First-principles data

Formula & Method & Remark & Reaction energy E$_{rxn}$, non-interacting separate adsorbates [eV] \\
\hline
reaction BC* → B* + C* on Si-terminated C54-TiSi2(111) & rev-vdW-DF2 & not checked against measurements; the surface itself rearranges & 0.41 \\